Computed values

With r2SCAN+rVV10, we obtain for tetragonal ZnF₂(100) on a cubic SrTe(100) substrate an interface separation energy of 0.919 J m⁻², a shortest interatomic distance across the interface of 2.32 angstrom and a potential step due to the interface dipole of 1.77 eV.
Calculations on LaScO3/CaSnO3 on KTaO3(001) with a dielectric-dependent hybrid + spin-orbit coupling yield a valence band step from CaSnO₃ to LaScO₃ of 0.825 eV, a computed band gap of LaScO₃ of 6.20 eV and a computed band gap of CaSnO₃ of 4.83 eV.
With r2SCAN+rVV10 with HSE06 band edges, we obtain for CrB-type NiB(111)/rock-salt LiF(100) (remark: this method failed a lab check: a barrier's change between two metals on one substrate) an n-type Schottky barrier of 7.18 eV and a p-type Schottky barrier of 4.67 eV.
With r2SCAN+rVV10 with HSE06 band edges, we obtain for the 2D heterostructure Mo₀.₂₅W₀.₇₅Se₂/WTe₂ (remark: this method failed a lab check: barrier for holes) a valence band step from Mo₀.₂₅W₀.₇₅Se₂ to WTe₂ of 0.610 eV.